Calculated properties

| Crystal | Space group | System | Functional | ΔE_sub [eV] |
|---|---|---|---|---|
| TiCr2 | Fd-3m | Si substituting for Ti, 1 in 8 | GGA-PBEsol | 0.04 |
| monoclinic Ag4Se4Si | Cm | cobalt on the silver site (site 2 of 3), site fraction 1/16 | PET-OMat-S (machine-learned potential) | 1.05 |